First-principles data

We ran r2SCAN+rVV10//rev-vdW-DF2 on CH₃NH(ads) → CH₃(ads) + NH(ads) on TiSi(210) (Si termination, cell axes b < c < a) (remark: not checked against measurements) and found that its reaction energy for separately adsorbed reactants and products is -0.75 eV.
When gaseous AuMe3(PMe3) (name: trimethyl(trimethylphosphine)gold) is calculated with ωB97M-V//ωB97X-D3(BJ) (remark: the ion is at best metastable), the C 2p AO contribution to the excess-electron MO (fragmented anion) is 50 %, the Au 5d AO contribution to the excess-electron MO (fragmented anion) is 19 %, the Au 6s AO contribution to the excess-electron MO (fragmented anion) is 15 %, the C 2s AO contribution to the excess-electron MO (fragmented anion) is 7 %, the contribution from outside the free atoms' occupied shells to the added electron's orbital in the fragmented anion is 7 % and the rms radius of the added electron's orbital after fragmentation of the anion is 2.1 angstrom.